According to a mean-field microkinetic model on rev-vdW-DF2 (worse than guessing on published processes), three-step thermal ALD of NbSi2 with NbCl5, SiCl4 and H2 pulses, in that order, on Si-terminated NbSi2(10-12) (doses: 10 Pa for 2 s then 100 Pa for 10 s then 100 Pa for 10 s, with 5 s purges) (remark: this model missed its lab check; some by-products' volatility is assumed; saturation is unsure, as dense layers rebuild the surface; etching; that may be false, as this functional puts deposition too far uphill) has a net Nb growth per cycle (200 °C) of -2.1 atoms/nm² and a net Si growth per cycle (200 °C) of -4.1 atoms/nm².